We ran r2SCAN on TlCdICl2 (Pnma) and found that its net magnetization is 0.0 μB/atom.
When GdAgTl$_6$ (Fm$\bar{3}$m) is calculated with r2SCAN, the net magnetization is 0.0 μB/atom.
We ran r2SCAN+D4 on Li$_2$NbO$_3$ (C2/m) and found that its net magnetization is 0.0 μB/atom.
When K$_2$CuMnF$_6$ (Cmmm) is calculated with r2SCAN+U, the net magnetization is 0.0 μB/atom.
We ran r2SCAN on ScVRe (Cmcm) and found that its net magnetization is 0.0 μB/atom.
We ran r2SCAN on Li10Cu2O7 (I-4m2) and found that its net magnetization is 0.0 μB/atom.
When Li$_4$NbSe$_2$Cl$_3$ (P$\bar{6}$m2) is calculated with HSE06+D3, the net magnetization is 0.0 μB/atom.
We ran r2SCAN+rVV10 on KGe$_3$NbO$_9$ (P$\bar{6}$c2) and found that its net magnetization is 0.0 μB/atom.
We ran r2SCAN on GdW2N4 (Pmm2) and found that its net magnetization is 1.0 μB/atom.
We ran r2SCAN on MnCoNi (P4/nmm) and found that its net magnetization is 2.1 μB/atom.
When Ca$_2$VO$_3$I (P2$_1$/m) is calculated with r2SCAN, the net magnetization is 0.0 μB/atom.
When AlV(OH)$_6$ (P1) is calculated with PBEsol (remark: the magnetic order is undecided), the net magnetization is 0.1 μB/atom.
We ran r2SCAN on Re3As7 (Im-3m) and found that its net magnetization is 0.0 μB/atom.
When LiCaBe2Si2 (P-3m1) is calculated with r2SCAN, the net magnetization is 0.0 μB/atom.
We ran HSE06 on AcGeO$_2$N (P2$_1$) and found that its net magnetization is 0.0 μB/atom.
When Ba$_2$SrMoO$_6$ (C2/m) is calculated with r2SCAN, the net magnetization is 0.0 μB/atom.